crystal, method, sheet resistance R_s [Ω/sq], activated dopant concentration at the surface [10¹⁹ cm⁻³]
"25 nm of Si with 3×10¹⁹ cm⁻³ P on 3×10¹⁷ cm⁻³ B, after 6 s at 1050 °C", our DFT code (PBEsol), 1010, 3.00
"sample of Si with an initial As concentration of 5×10²⁰ cm⁻³ in the top 20 nm and a background B concentration of 1×10¹⁸ cm⁻³, held at 1250 °C for 0.003 seconds", VASP (LDA), 291, 22.5